{"compound": "Zr4PdPt3", "space_group": "Pm", "method": "r2SCAN", "mean interband ε2 from 800 to 2500 nm": 33}